Formula & Space group & System & Theory & Volume [Å³ per atom] \\
\hline
CuPt-type In0.5Ga0.5As & - & +1.6% biaxial strain parallel to (0001) & PET-OMat-S (machine-learned potential) & 27 \\
ordered CdS0.125Se0.875 & Pm & - & PET-OMAD-S+D3(BJ) (machine-learned potential) & 27 \\